Computed values

| Crystal | System | Functional | Remark | Result |
|---|---|---|---|---|
| InGaZnO₄ quenched into the amorphous state at 270 K ps⁻¹ | O atom (bonded to 2 In, 1 Ga and 1 Zn; 3.70 Å from the defect) at interstitial H (charge +1; as a hydroxyl; nearest metals Ga at 2.3 Å, Ga at 2.7 Å, Zn at 2.7 Å, In at 2.8 Å and Zn at 3.0 Å) | LAK on r2SCAN geometries | such values missed their lab check; a learned potential made the glass | ¹⁷O quadrupole coupling constant (C_Q) -1.51 MHz |
| clean Ir(111) | ordered monolayer of the phosphonic acid C12H27O3P (R-PO(OH)2 → RPO3H* + ½ H2, R = dodecyl), 3.93 molecules per nm², 1 per cell | rev-vdW-DF2 | this kind of calculation missed its lab check; such tilts were far too large | tilt angle of the tails relative to the surface normal 48 degrees |
| vacuum-separated HfO₂ (001) slab containing 2 cation planes and constructed from the tetragonal structure (space group P42/nmc) | indexed on a 3.6 × 3.6 × 5.2 Å cell, bare, held to its symmetry | r2SCAN on r2SCAN+rVV10 geometries | not checked against measurements | parent-crystal ΔE vs. bulk monoclinic (P21/c) 147.5 meV per cation |
| HexSH adsorbed on bare RuO2(110) | coverage 0.85 per nm², intact | rev-vdW-DF2 | the same calculation in r2SCAN+rVV10 missed its lab check; at best metastable, as a reacted form is lower in r2SCAN+rVV10 | E_slab+ads − E_slab − E_ads,free -2.38 eV |
| (101) surface of α-cristobalite SiO₂ with 4.9 fluorine atoms per square nanometer | etch step (*O)SiF3 + HF(g) + HF(g) → *OH + HF(g) + SiF4(g) (HF breaking the last Si-O back bond, with a second HF as the proton's relay; once the site has reacted with 2 HF), 1.63 nm² cell | r2SCAN+rVV10 | - | Si-F distance at the transition state (a bond that the reaction forms) 1.84 Å; F-H distance at the transition state (a bond that the reaction forms) 1.13 Å; O-H distance at the transition state (a bond that the reaction forms) 1.20 Å; F-H distance at the transition state (a bond that the reaction breaks, shorter of two) 1.16 Å; F-H distance at the transition state (a bond that the reaction breaks, longer of two) 1.17 Å; scissile Si–O bond length in the transition structure 1.75 angstrom |
| oxygen vacancy in a stack of (010)-oriented monoclinic HfO₂ between two W(110) electrodes | 4.4 Å from the electrode's outer plane at interface 2, in the monoclinic HfO2, at a site bonded to 3 Hf, 9.4×10¹³ per cm² | LAK | one site in one model; only metastable here; another form of the defect shifts it differently; only its sign was checked against measurements | ΔΦB,n (> 0 when the effective work function increases) -0.23 eV |
| gas-phase dissociative ionization e⁻ + MoO2Cl2(OMe2) → MoO2Cl(OMe2)⁺ + Cl + 2 e⁻ | - | ωB97M-V//ωB97X-D3(BJ) | not checked against measurements | thermochemical threshold at 0 K 10.70 eV |
| gas-phase dissociative ionization e⁻ + Ga(iPr)3 → Ga(iPr)2 + iPr⁺ + 2 e⁻ | - | r2SCAN-D4//ωB97X-D3(BJ) | not checked against measurements | thermochemical threshold at 0 K 9.88 eV |
| gas-phase reaction Lu(NEt2)3 → Lu(NEt2)2 + NEt2 | - | a collision-limit estimate on r2SCAN-D4//PBE0-D3(BJ) | not checked against measurements | common logarithm of an upper bound on the high-pressure-limit rate constant in s⁻¹ at 200 °C -16.6; common logarithm of an upper bound on the high-pressure-limit rate constant in s⁻¹ at 300 °C -10.1; common logarithm of an upper bound on the high-pressure-limit rate constant in s⁻¹ at 400 °C -5.5 |
| porous OSG (SiCOH) network of composition Si₂₇C₁₈O₄₅H₅₄ with three Si atoms for every two methyl groups | reaction Si-CH3 + H2 → Si-H + CH4 of one molecule with one Si-CH3 bond, at one 1.84 Å bond picked for a low transition state, with the attacked Si bonded to 3 O and 1 C, and the leaving C to 3 H and 1 Si at angles of 110°, 111° and 111° to the bond | PBE0-D3(BJ) on r2SCAN+rVV10 geometries | the same calculation in r2SCAN+rVV10 missed its lab check on reaction energies; the glass is a bond-switching model | energy change on reaction (starting from the free gas and the empty glass, by-product lost to the gas phase, negative if energetically favoured) -0.09 eV |
| O absorbed interstitially just beneath the IrAl(110) surface with Al/Ir termination | 2.0 O atoms/nm², most stable site 2.15 to 4.3 Å deep | rev-vdW-DF2 | this method missed its lab check on pure metals; a whole plane shifted sideways, so it may depend on the slab's size | ΔE_abs of O vs. gas-phase H₂O − H₂ (negative = exothermic) 3.18 eV; energy relative to the adsorbed state O* 3.59 eV |
| As_2O≡Ga• defect near the interface of Al₂O₃ on cation-ended In₀.₅Ga₀.₅As(001) | 0.5 Å into the In0.5Ga0.5As from interface 2, the lower cation-terminated (001) face of In0.5Ga0.5As against Al2O3, total charge 0, reaction: among the atoms of Ga• + HF, a step that breaks In-As, In-F, Al-O and O-H and forms Ga-F, In-H and Al-F | r2SCAN+rVV10 | one path at one site in one model; a more direct path may be much lower; not checked against measurements | apparent reaction barrier measured from the isolated neutral dangling bond and gaseous HF -0.08 eV |